First-principles data

tetragonal ordered Cd0.2Hg0.8S in No. 119 by DFT (PBE) → energy of formation -0.22 eV/atom
monoclinic Mo3CrO12 in No. 6, uniaxially strained by +1% along [010] by rVV10 (remark: doubtful: the k-points may have missed a band edge, or a crossing of bands) → mean electron mass 1.68 m_e
monoclinic AlYO3 in No. 12 by MACE-MPA-0+D3(BJ) (machine-learned potential) → lowest optical phonon at the zone centre (negative if imaginary) -228.4 cm⁻¹
tetragonal PbYPS in No. 123, (001) in-plane biaxial strain of +2.4% by SevenNet-0 (machine-learned potential) → lowest optical phonon at the zone centre (negative if imaginary) 27.61 cm⁻¹
MoCrSi2 in P21 by DFT (PBEsol) → lattice constant a 4.705 Å, lattice constant b 4.717 Å, lattice constant c 4.706 Å, density 6.492 g/cm³, mean distance to the nearest neighbour 2.362 Å, β of the conventional cell 90.70 °
hexagonal ordered Pt2Ge0.5Si0.5 in No. 187, fixed Ni4GeSi cell by DFT (PBE) → mean distance to the nearest neighbour 2.363 Å, mean distance from the Pt site to its first shell of neighbours 2.563 Å
orthorhombic SnCd2MgO4 in No. 38, uniaxially strained by -2% along [010] by optB86b-vdW → mean electron mass 0.32 m_e
monoclinic AlSc4YN6 in No. 5 by SevenNet-l3i5 (machine-learned potential) → bulk modulus 198 GPa